First-principles data

When As substituting for Te (next to 3 Cu and 1 Ga) in CuGaTe2 [P3m1] (1 in 18) is calculated with PBEsol (remark: doubtful: the average over energy may be far from the value at the Fermi level itself, and can even change the other way), the N(E) within ~0.4 eV of E_F is 0.237 states/eV per atom.
When a neutral Cu vacancy (site 2 of 3) in PtCu3 [C2/m] (32-atom cell) is calculated with r²SCAN+D3(BJ)-ATM, the N(E) within ~0.4 eV of E_F is 0.327 states/eV per atom.
When Zr3VNi8Ga4 [Pm-3m] is calculated with PBEsol, the N(E) within ~0.4 eV of E_F is 0.698 states/eV per atom and the formation energy referenced to the Fm-3m phases of VNi2Ga and ZrNi2Ga is -11.45 meV/atom.
We ran HSE06 on NiCu3Ti12 [I4/mmm, #139] and found that its N(E) within ~0.4 eV of E_F is 0.714 states/eV per atom.
When a H_i⁰ center in Rh4ScMg [F-43m, #216] (simulation box of 24 atoms) is calculated with v2-sregTM, the N(E) within ~0.4 eV of E_F is 0.740 states/eV per atom.
We ran HSEsol on Mo3TiSe6Te2 [Imm2, #44] and found that its N(E) within ~0.4 eV of E_F is 0.315 states/eV per atom.
When Ni2Ge (dinickel germanide) [P6_3/mmc, #194] is calculated with r²SCAN+rVV10, the N(E) within ~0.4 eV of E_F is 0.557 states/eV per atom.
We ran r²SCAN+rVV10 on a neutral Sb-on-Ca antisite in Ca2RhNi3Sb4 [P-4m2] (30-atom cell) and found that its N(E) within ~0.4 eV of E_F is 0.528 states/eV per atom.
We ran r²SCAN+SOC on a neutral Nb vacancy (site 2 of 4) in Nb8RuAl3C4 [Imm2] (32-atom cell) and found that its N(E) within ~0.4 eV of E_F is 0.389 states/eV per atom.
We ran HSE06 on Sc4SnC2Sb [P-6m2] and found that its N(E) within ~0.4 eV of E_F is 0.255 states/eV per atom.
We ran rev-vdW-DF2 on a Ti_Hf center in Zr3Hf2Sb3 [P6_3/mcm, #193] (1 in every 8 substituted) and found that its N(E) within ~0.4 eV of E_F is 0.848 states/eV per atom.
When Co2FeScSb2 [Pmn2_1, #31] is calculated with r²SCAN, the N(E) within ~0.4 eV of E_F is 0.457 states/eV per atom, the spin polarization ratio near the Fermi energy is 42.35 % and the highest spin moment of any atom is 3.087 μ_B.